With r²SCAN, we obtain for Li3WRh4 [I4/mmm] an ε1 at 633 nm of -5.6 and an imaginary part of the dielectric constant at a wavelength of 633 nm of 32. With r²SCAN, we obtain for LaCo2Ga9 [#191] an ε1 at 633 nm of 2.1 and an imaginary part of the dielectric constant at a wavelength of 633 nm of 36. With r²SCAN, we obtain for ordered Hf0.5Zr0.5Fe [#225] an ε1 at 633 nm of 4.1 and an imaginary part of the dielectric constant at a wavelength of 633 nm of 23. Calculations on Ca3Pt4Ga7 [C2/m] with r²SCAN yield an ε1 at 633 nm of -11 and an imaginary part of the dielectric constant at a wavelength of 633 nm of 20. With r²SCAN, we obtain for MgZrZn11 [#12] an ε1 at 633 nm of 6.2 and an imaginary part of the dielectric constant at a wavelength of 633 nm of 33. With r2SCAN+rVV10, we obtain for Ca2Sc2Bi2S [#139] an ε1 at 633 nm of 9.3 and an imaginary part of the dielectric constant at a wavelength of 633 nm of 8.8. With r²SCAN, we obtain for TaRuIrPt [#47] an ε1 at 633 nm of 24 and an imaginary part of the dielectric constant at a wavelength of 633 nm of 35. With r²SCAN, we obtain for Ca2Mg3Si4 [C2/m] an ε1 at 633 nm of 12 and an imaginary part of the dielectric constant at a wavelength of 633 nm of 16. With r²SCAN, we obtain for CaScPt2Ga [#119] an ε1 at 633 nm of 0.15 and an imaginary part of the dielectric constant at a wavelength of 633 nm of 11. With r²SCAN, we obtain for SrAu4In5 [C2/m] an ε1 at 633 nm of -12 and an imaginary part of the dielectric constant at a wavelength of 633 nm of 22. With r²SCAN, we obtain for ScCoGa4 [#63] an ε1 at 633 nm of 1.9 and an imaginary part of the dielectric constant at a wavelength of 633 nm of 27. With r²SCAN, we obtain for Sc4Pd5Al [#123] an ε1 at 633 nm of -5.0 and an imaginary part of the dielectric constant at a wavelength of 633 nm of 7.3. With r²SCAN, we obtain for ordered Hf0.5Zr1.5Rh [#99] an ε1 at 633 nm of 2.0 and an imaginary part of the dielectric constant at a wavelength of 633 nm of 29. Calculations on Mo3MnB4 [#25] with r²SCAN yield an ε1 at 633 nm of -1.2 and an imaginary part of the dielectric constant at a wavelength of 633 nm of 24. With r²SCAN, we obtain for Sc3Zr2NbN6 [C2/m] an ε1 at 633 nm of -7.8 and an imaginary part of the dielectric constant at a wavelength of 633 nm of 3.9. With r²SCAN, we obtain for Ni3Pd5 [#123] an ε1 at 633 nm of -16 and an imaginary part of the dielectric constant at a wavelength of 633 nm of 18.